Calculated properties

Mg5ZnTe3Se3 [R3] | OFR2 | electron effective mass m* 0.21 mₑ
trigonal CdGeTeO6 [P312] | DFT (LDA) | electron effective mass m* 0.26 mₑ